surface step SiH₂I₂* → SiH₂I* + I* on the Ni termination of δ-Ni₂Si(100) (cell axes b < a < c) covered beforehand with 2.9 CH₂CHCH₂ per nm², supercell area of 1.05 nm² by harmonic transition-state theory on RPBE//rev-vdW-DF2 (remark: the barrier may be too high, as the path starts above the reactants' lowest state; the saddle has no imaginary mode on a rigid slab; the layer rearranges into a higher form than its reference, and a lower one may exist; the barrier may be too low, as DFT didn't follow the whole path) => log₁₀ of the reaction probability per gas-surface collision at 300 °C, without blocking by the layer -16.3